{"compound": "Al₆Au₄Rb", "space_group": "P6̄m2", "method": "PET-OMat-S (machine-learned potential)", "remark": "without LO-TO splitting", "highest Γ-point phonon frequency [1/cm]": 290}
{"compound": "BaO₆SrZr₂", "space_group": "Amm2", "system": "uniaxially strained by +1.5% along [010], zero transverse strain", "method": "PBEsol", "calculated direct band gap [eV]": 3.501}